Computed values

r2SCAN+rVV10 run on ordered Cd0.5Zn0.5Te [#156] finished: density of states within about 0.2 eV of the Fermi level = 0.054 states/eV per atom
r2SCAN+D3(BJ)+SOC run on Ti3VC2Sb2 [P3m1] finished: density of states within about 0.2 eV of the Fermi level = 0.469 states/eV per atom
HSE12s run on Mg5Y [#65] finished: density of states within about 0.2 eV of the Fermi level = 0.482 states/eV per atom
HSE06 hybrid DFT run on Zr2InS4 [#10] finished: density of states within about 0.2 eV of the Fermi level = 0.318 states/eV per atom
r2SCAN+rVV10 run on LaTi2CoIr [#63] finished: density of states within about 0.2 eV of the Fermi level = 0.895 states/eV per atom
mBEEF run on gamma TiAl finished: density of states within about 0.2 eV of the Fermi level = 1.118 states/eV per atom, mean Fermi velocity = 2.955 10⁵ m/s
DFT-LDA run on YHfPt4Ga2 [#187] finished: density of states within about 0.2 eV of the Fermi level = 0.482 states/eV per atom
AM05 run on AlAgZn [#187] finished: density of states within about 0.2 eV of the Fermi level = 0.402 states/eV per atom
DFT-LDA run on BaLaAl2O6 [#225] finished: density of states within about 0.2 eV of the Fermi level = 0.771 states/eV per atom
SOGGA run on CaNiN [#131] finished: density of states within about 0.2 eV of the Fermi level = 0.445 states/eV per atom
DFT (PBEsol) run on Gd2La2ON3 [#6] finished: density of states within about 0.2 eV of the Fermi level = 0.208 states/eV per atom, spin polarisation near the Fermi level = -14.77 %, largest spin moment on one atom = 6.892 μB
rVV10 run on YZnSi [I41md], on the lattice of LaZnSi finished: density of states within about 0.2 eV of the Fermi level = 0.460 states/eV per atom
HSE06 hybrid DFT run on In2NAs [P3m1], +1.5% biaxial strain in the (10-10) plane finished: density of states within about 0.2 eV of the Fermi level = 0.127 states/eV per atom
PBEsol+SOC run on PdPtBr6 [#148] finished: density of states within about 0.2 eV of the Fermi level = 0.820 states/eV per atom
DFT-LDA run on Mg3ScAg4 [#123] finished: density of states within about 0.2 eV of the Fermi level = 0.469 states/eV per atom
DFT-LDA run on 1T-SiTe2, +2% uniaxial deformation along [11-20], cell otherwise fixed (remark: doubtful) finished: density of states within about 0.2 eV of the Fermi level = 0.494 states/eV per atom
HSEsol run on V-phase Sc2AlSi2 (remark: doubtful) finished: density of states within about 0.2 eV of the Fermi level = 0.249 states/eV per atom
optB88-vdW run on Sr2Si3Al5 [#115] (remark: doubtful) finished: density of states within about 0.2 eV of the Fermi level = 0.368 states/eV per atom
LDA (VWN) run on Ti2Ge [#139] finished: density of states within about 0.2 eV of the Fermi level = 0.971 states/eV per atom
r2SCAN+D3(BJ) run on 1T-NbTe2, +2.25% [11-20] uniaxial strain finished: density of states within about 0.2 eV of the Fermi level = 0.644 states/eV per atom, mean Fermi velocity = 4.421 10⁵ m/s, energy relative to the unstrained cell = 3.858 meV/atom, uniaxial stress, positive in tension = 2.076 GPa
r2SCAN meta-GGA run on MoNiAl [#74] finished: density of states within about 0.2 eV of the Fermi level = 0.535 states/eV per atom, Drude plasma energy (mean over directions) = 3.387 eV, resistivity times mean free path, ρλ (mean over directions) = 15.36 10⁻¹⁶ Ω m²
vdW-DF3-opt2 run on PtGaGe [F-43m], on the lattice of CoGaGe finished: density of states within about 0.2 eV of the Fermi level = 0.283 states/eV per atom, mean Fermi velocity = 10.23 10⁵ m/s
optB88-vdW run on rock salt InN [#225], biaxially strained by -0.8% in the (110) plane finished: density of states within about 0.2 eV of the Fermi level = 0.102 states/eV per atom, energy relative to the unstrained cell = 1.737 meV/atom, mean in-plane stress, positive in tension = -2.685 GPa
HSE06 hybrid DFT run on VZrCN [#129] finished: density of states within about 0.2 eV of the Fermi level = 0.305 states/eV per atom
PBEsol+SOC run on Sc2Co3Ir [#166] finished: density of states within about 0.2 eV of the Fermi level = 1.122 states/eV per atom
r2SCAN meta-GGA run on YRu2GeAs [#107] finished: density of states within about 0.2 eV of the Fermi level = 0.342 states/eV per atom
optB86b-vdW+SOC run on FeRhNi4 [#38] finished: density of states within about 0.2 eV of the Fermi level = 1.026 states/eV per atom, largest spin moment on one atom = 2.772 μB, largest orbital moment on one atom, in size = 0.049 μB
DFT-LDA run on ordered Hf0.5Ti1.5Al [#164] finished: density of states within about 0.2 eV of the Fermi level = 1.044 states/eV per atom
DFT (PBEsol) run on CdZrNi2 [P4/mmm] finished: density of states within about 0.2 eV of the Fermi level = 0.707 states/eV per atom, mean Fermi velocity = 3.846 10⁵ m/s, shear modulus (Hill average) = 46.05 GPa, Young's modulus (Hill average) = 123.3 GPa, elastic constant C11 = 170.4 GPa, elastic constant C12 = 119.5 GPa
HSE06 hybrid DFT run on Hf2GaN [#194], +1% [1-100] uniaxial strain finished: density of states within about 0.2 eV of the Fermi level = 0.264 states/eV per atom, energy relative to the unstrained cell = 1.238 meV/atom, uniaxial stress, positive in tension = 2.595 GPa
r2SCAN+SOC run on Sc2Rh3Ge [#166] finished: density of states within about 0.2 eV of the Fermi level = 0.605 states/eV per atom
r2SCAN meta-GGA run on In5Ni [#123], at the lattice parameters of Mg5Ni finished: density of states within about 0.2 eV of the Fermi level = 0.378 states/eV per atom